| crystal | symmetry | theory | result |
|---|---|---|---|
| FeRu4Ir4 | I4/mmm | DFT-r2SCAN | iron site moment 2.99 μB; ruthenium site moment -0.12 μB; iridium site moment -0.10 μB |
| Ac<sub>2</sub>MgNpS<sub>6</sub> | P2<sub>1</sub>/c | r2SCAN+rVV10 | neptunium site moment 2.90 μB |
| BaCa4Mg | P4/mmm | DFT-r2SCAN | barium site moment 0.06 μB; magnesium site moment -0.05 μB |
| Pd<sub>5</sub>Pt<sub>2</sub>Au<sub>2</sub> | P-1 | DFT-r2SCAN | platinum site moment 0.34 μB; gold site moment 0.04 μB |
| Ni2Fe3Cr(PO4)6 | R3 | r2SCAN+U | chromium site moment 1.48 μB |
| ZrNi<sub>5</sub>Al<sub>4</sub> | P4/mmm | DFT-r2SCAN | zirconium site moment 0.19 μB |
| FeAm4OS6 | P63mc | DFT-r2SCAN | iron site moment -3.57 μB; oxygen site moment -0.12 μB |
| Cs<sub>2</sub>PaPuS<sub>4</sub> | P2/m | r2SCAN+rVV10 | protactinium site moment 1.02 μB; plutonium site moment 5.00 μB |